First-principles data

crystal, symmetry, system, functional, result, measured
L12 FeNi3, -, -, HSE06, DOS within ~0.2 eV of EF 0.230 states/eV per atom; spin polarisation of the electronic states near the Fermi level 3.09 %; largest on-site spin moment 3.524 Bohr magnetons, "ordered moment = 2.97 μB (Cu3Au type, for Fe, ordered, neutron diffraction)"
intermetallic Mo7Ag, "C2/m, No. 12", "Va_Mo (q = 0) (site 2 of 4), 32-atom supercell", BEEF-vdW, DOS within ~0.4 eV of EF 0.788 states/eV per atom, -